Simulation summary

| compound | space group | system | theory | remark | result | lab value |
|---|---|---|---|---|---|---|
| F6GaMgNO | Ima2 | - | G₀W₀@HSE06 | - | minimum direct energy gap Eg from HSE06-based G₀W₀ 8.48 eV; difference between the lowest direct and fundamental band gaps (E_dir − Eg) from G₀W₀ on top of HSE06 0.01 eV | - |
| ISbSe | Pnma | - | hybrid DFT (HSE06) | - | calculated energy band gap 1.99 eV | optical gap = 1.66 eV (single crystal, 300 K, optical transmission) |
| BaFe2S4 | P4/nbm | - | hybrid DFT (HSE06) | - | calculated minimum direct energy gap 2.77 eV | - |
| Ba2S5W | P2_1/c | - | DFT (r2SCAN) | - | calculated energy band gap 1.45 eV | - |
| Mg2N4SiZn2 | Pbca | - | r2SCAN+rVV10 | - | net magnetic moment μ 0.00 Bohr magnetons per atom | - |
| GaMn4Zn3 | Im-3m | - | DFT (r2SCAN) | - | bulk modulus B0 82 GPa | - |
| ZrRuF8 | C2/c | - | r2SCAN+rVV10 | - | atomic volume 13.9 Å³/atom | - |
| Sc2Zr2Ta7C9 | R-3m | - | DFT (r2SCAN) | - | bulk modulus B0 253 GPa | - |
| MoN6 | P-3m1 | - | DFT (PBEsol) | - | atomic volume 11.9 Å³/atom | - |
| F7GaMn2Na6O3 | P3m1 | - | r2SCAN+U | - | mass per unit volume 3.48 g/cm³; energy above the lowest-energy combination of other phases 24 meV atom⁻¹ | - |
| Au2CrO6Pt | Cmcm | - | r2SCAN+U | - | formation energy from the elements -0.79 eV/atom | - |
| CoLi2 | R-3m | (11-26) facet | DFT (r2SCAN) | - | surface formation energy 0.39 J/m² | - |
| N8Nb4Zr3 | P2/m | - | DFT (r2SCAN) | - | net magnetic moment μ 0.00 Bohr magnetons per atom | - |
| AgCaSe2 | R3m | - | DFT (r2SCAN) | - | formation energy from the elements -1.19 eV/atom | - |
| SrAu4S3 | C2/m | - | DFT (r2SCAN) | - | net magnetic moment μ 0.00 Bohr magnetons per atom | - |
| Mn2Re4O16(O2)·12H2O | P-1 | - | r2SCAN+rVV10 | - | net magnetic moment μ 0.00 Bohr magnetons per atom | - |
| AgAlSiS4 | I-4 | - | DFT (r2SCAN) | - | atomic volume 22.1 Å³/atom | - |
| O4V3 | Fmmm | - | r2SCAN+U | - | mass per unit volume 5.09 g/cm³; energy above the lowest-energy combination of other phases 106 meV atom⁻¹ | - |
| B4CdHf3 | P-6m2 | - | DFT (r2SCAN) | - | atomic volume 12.9 Å³/atom | - |
| DyFeO3 | R3c | - | hybrid HSE06, Reuss's bound at 300 K | - | Reuss bulk modulus BR at 300 K (HSE06) 136.8 GPa | - |
| Fe2(S2)(SO4)2·22H2O | P-1 | - | r2SCAN+rVV10 | - | net magnetic moment μ 0.00 Bohr magnetons per atom | - |
| Ag2NbO3 | P21/c | - | r2SCAN+rVV10 | - | formation energy from the elements -1.77 eV/atom | - |
| FeO5PdSb | P-1 | - | r2SCAN+U+rVV10 | the magnetic order is undecided | maximum on-site magnetic moment 4.02 μB; μ0M 0.00 T; absolute spin polarisation at the Fermi level 0.00 %; energy by which FM order is favored over the best competing order -69 meV per magnetic atom | - |
| N3ScSrZr | C2/c | - | DFT (r2SCAN) | - | formation energy from the elements -1.73 eV/atom | - |